First-principles data

Calculations on CaZnSbH in R-3m, rhombohedral with DFT (r2SCAN) yield an E_form of -0.6 eV per atom.
With PBEsol+DMFT, we obtain for Ni6In2SnSb in Pmm2, orthorhombic a largest long-lived d-shell local moment in the paramagnetic state of 0.089 Bohr magnetons and a maximum equal-time d-shell moment of 0.989 Bohr magnetons.
With DFT (r2SCAN), we obtain for the (010) surface of MgHg2Te3 in Cc (13.7 Å film) a surface energy per unit area of 0.3 J/m^2.
With hybrid DFT (HSE06), we obtain for Te replacing Sn in antiperovskite Ca3SnO (1/7 substitution) a calculated widest gap in the density of states around EF of 0.447 eV and a calculated occupied-unoccupied gap of 0.000 eV.
With DFT (r2SCAN), we obtain for the (010) La2YRhPd2Sn3 surface in Amm2, orthorhombic (19.6 Å thin film) a vacuum work function of 2.6 eV.
With BLYP, we obtain for Au2CuZn4 in R-3m, rhombohedral a density of electronic states g(E) within roughly 0.2 eV on either side of the Fermi level of 0.276 states/eV per atom.
With DFT (r2SCAN), we obtain for a neutral Al vacancy in TiNiAl2 in P4/mmm, tetragonal (32-atom host supercell) an average outward displacement of the defect's nearest neighbors of -0.041 Å and a maximum host-atom displacement of 0.044 Å.
Calculations on the (0001) surface of Pt2NiCu9 in P-3m1 (18.8 Å film) with r²SCAN+rVV10 yield a surface energy per unit area of 1.9 J/m^2.